| Crystal | Symmetry | Case | Theory | Band gap of the bands used, in HSE06, negative for an overlap [eV] |
|---|---|---|---|---|
| BiSc$_{3}$S$_{6}$ | P2$_{1}$/m | temperature: 900, bands: hse06, doping: 19 | r2SCAN's bands fitted to HSE06's (without spin-orbit coupling) | 2.42 |
| ordered Cd$_{0.8}$Zn$_{0.2}$Te | R3m | temperature: 600, bands: hse06, doping: 21 | r2SCAN's bands fitted to HSE06's (without spin-orbit coupling) | 1.59 |
| Ca6Sn2NF | Fm-3m | temperature: 600, bands: hse06, doping: 19 | r2SCAN's bands fitted to HSE06's (without spin-orbit coupling) | 0.61 |